| Crystal | Case | Theory | Remark | Result |
|---|---|---|---|---|
| gaseous Pb(OH)2 | name: dihydroxolead | ωB97M-V//ωB97X-D3(BJ) | not checked against measurements | IP_vert 10.01 eV; adiabatic IP 9.51 eV; vertical electron affinity 0.47 eV; EA (adiabatic) 0.73 eV; vertical electron detachment energy of the anion 1.01 eV |
| gaseous Ru(allyl)Br | name: (allyl)bromoruthenium | B2GP-PLYP-D3(BJ)//ωB97X-D3(BJ) | not checked against measurements | IP_vert 8.25 eV; vertical electron affinity 1.77 eV; EA (adiabatic) 1.88 eV; vertical electron detachment energy of the anion 1.95 eV |
| gaseous Mo(NtBu)2H2 | name: bis(tert-butylimido)dihydridomolybdenum | PBE0-D3(BJ)//ωB97X-D3(BJ) | not checked against measurements | IP_vert 8.63 eV; adiabatic IP 8.00 eV; vertical electron affinity 0.74 eV; EA (adiabatic) 1.26 eV; vertical electron detachment energy of the anion 1.81 eV |
| gaseous In(MeCp) | name: (methylcyclopentadienyl)indium | r2SCAN-D4//ωB97X-D3(BJ) | not checked against measurements | IP_vert 8.01 eV |
| gaseous ZnMe(SiMe3) | name: methyl(trimethylsilyl)zinc | r2SCAN-D4//ωB97X-D3(BJ) | not checked against measurements | IP_vert 7.99 eV; adiabatic IP 7.48 eV |
| gaseous ScMe2(OH) | name: hydroxodimethylscandium | B2GP-PLYP-D3(BJ)//ωB97X-D3(BJ) | not checked against measurements | IP_vert 8.70 eV; adiabatic IP 8.08 eV; vertical electron affinity 0.28 eV; EA (adiabatic) 0.50 eV; vertical electron detachment energy of the anion 0.74 eV |
| gaseous ZnCl(NSi2H6) | name: chloro(disilylamido)zinc | B2GP-PLYP-D3(BJ)//ωB97X-D3(BJ) | not checked against measurements | IP_vert 9.72 eV; adiabatic IP 9.20 eV; EA (adiabatic) 0.98 eV; vertical electron detachment energy of the anion 2.41 eV |
| gaseous HfOF2 | name: difluorooxohafnium | B2GP-PLYP-D3(BJ)//ωB97X-D3(BJ) | not checked against measurements | IP_vert 11.22 eV; adiabatic IP 10.38 eV; vertical electron affinity 1.85 eV; EA (adiabatic) 1.94 eV; vertical electron detachment energy of the anion 2.03 eV |